First-principles data

compound	symmetry	expt.	theory	remark	result
Bi2Se3	Cm	Bi2Se3 (R-3m): Young's modulus 110.2 GPa (Se-deficient, Bi-rich, c-axis-oriented film on InP(111), nanoindentation)	rVV10	-	shear modulus (Hill average) 17.67 GPa; Young's modulus (Hill average) 45.68 GPa; Poisson's ratio (Hill average) 0.293
CoNi2B	Cmcm	-	MACE-MPA-0 (machine-learned potential)	-	shear modulus (Hill average) 80.00 GPa; Young's modulus (Hill average) 213.8 GPa; Poisson's ratio (Hill average) 0.337; longitudinal speed of sound in a polycrystal 6.247 km/s; transverse speed of sound in a polycrystal 3.100 km/s; elastic Debye temperature 492.0 K
YbAuIn2	Cmcm	-	PET-OMat-S (machine-learned potential)	-	shear modulus (Hill average) 28.02 GPa; Young's modulus (Hill average) 74.92 GPa; Poisson's ratio (Hill average) 0.337; longitudinal speed of sound in a polycrystal 3.245 km/s; transverse speed of sound in a polycrystal 1.610 km/s; elastic Debye temperature 189.1 K
W5Ag3	Immm	-	EAM (force field)	doubtful: it relaxed to a cell whose proportions differ from the given one's by over 8%	shear modulus (Hill average) 82.70 GPa; Young's modulus (Hill average) 221.8 GPa; Poisson's ratio (Hill average) 0.341; longitudinal speed of sound in a polycrystal 4.731 km/s; transverse speed of sound in a polycrystal 2.323 km/s; elastic Debye temperature 303.1 K
inverse Heusler Mn2FeAl	-	-	MACE-MPA-0 (machine-learned potential)	-	shear modulus (Hill average) 64.99 GPa; Young's modulus (Hill average) 166.6 GPa; elastic constant C11 166.6 GPa; elastic constant C12 107.5 GPa; elastic constant C44 109.3 GPa; Poisson's ratio (Hill average) 0.282
Y6Ni6AlGa2	Immm	-	PET-OMat-S (machine-learned potential)	-	shear modulus (Hill average) 31.87 GPa; Young's modulus (Hill average) 85.45 GPa; highest zone-centre vibration of the computed cell 303.7 cm⁻¹; energy of mixing from Y2Ni2Ga and Y2Ni2Al in the Immm structure -0.214 meV/atom; Poisson's ratio (Hill average) 0.341; longitudinal speed of sound in a polycrystal 4.599 km/s
tungsten trioxide (WO3)	P4/nmm	-	vdW-DF3-opt1	-	shear modulus (Hill average) 97.22 GPa; Young's modulus (Hill average) 247.8 GPa; elastic constant C11 341.9 GPa; elastic constant C12 200.5 GPa; elastic constant C13 100.4 GPa; elastic constant C33 232.3 GPa
Ag2CdSnS3Se	Cm	-	DFT-PBEsol	-	shear modulus (Hill average) 15.02 GPa; Young's modulus (Hill average) 41.54 GPa; Poisson's ratio (Hill average) 0.383
Co3IrGa4	Pmmm	-	PET-OMat-S (machine-learned potential)	-	shear modulus (Hill average) 57.27 GPa; Young's modulus (Hill average) 155.3 GPa; highest zone-centre vibration of the computed cell 265.5 cm⁻¹; Poisson's ratio (Hill average) 0.355; longitudinal speed of sound in a polycrystal 4.903 km/s; transverse speed of sound in a polycrystal 2.321 km/s
Sc7Co2Se2	Imm2	-	MACE-MPA-0 (machine-learned potential)	-	shear modulus (Hill average) 38.90 GPa; Young's modulus (Hill average) 100.6 GPa; Poisson's ratio (Hill average) 0.293; longitudinal speed of sound in a polycrystal 5.418 km/s; transverse speed of sound in a polycrystal 2.930 km/s; elastic Debye temperature 360.6 K
Mg2AgInSe4	I-42m	-	PET-OMat-S+D3(BJ) (machine-learned potential)	-	shear modulus (Hill average) 13.29 GPa; Young's modulus (Hill average) 36.62 GPa; elastic constant C11 62.67 GPa; elastic constant C12 47.20 GPa; elastic constant C13 43.90 GPa; elastic constant C33 55.42 GPa
Ta3VN4	P-6m2	-	SG4	-	shear modulus (Hill average) 253.5 GPa; Young's modulus (Hill average) 614.9 GPa; elastic constant C11 660.6 GPa; elastic constant C12 206.4 GPa; elastic constant C13 155.5 GPa; elastic constant C33 867.5 GPa
Hf3Zn2In	P4/mmm	-	MACE-MPA-0 (machine-learned potential)	-	shear modulus (Hill average) 45.71 GPa; Young's modulus (Hill average) 119.5 GPa; elastic constant C11 152.1 GPa; elastic constant C12 64.23 GPa; elastic constant C13 92.32 GPa; elastic constant C33 130.0 GPa
Sb2SSeTe	Pm	-	PET-OMat-S+D3(BJ) (machine-learned potential)	-	shear modulus (Hill average) 17.00 GPa; Young's modulus (Hill average) 42.93 GPa; Poisson's ratio (Hill average) 0.263
K4CdP2	R-3m	-	PET-OMat-S (machine-learned potential)	-	shear modulus (Hill average) 7.68 GPa; Young's modulus (Hill average) 19.85 GPa; elastic constant C11 27.89 GPa; elastic constant C12 8.79 GPa; elastic constant C13 8.74 GPa; elastic constant C33 36.53 GPa
Ni3Cu2Ga	Cmmm	-	MACE-MPA-0 (machine-learned potential)	-	shear modulus (Hill average) 67.62 GPa; Young's modulus (Hill average) 177.8 GPa; Poisson's ratio (Hill average) 0.315; longitudinal speed of sound in a polycrystal 5.315 km/s; transverse speed of sound in a polycrystal 2.765 km/s; elastic Debye temperature 406.2 K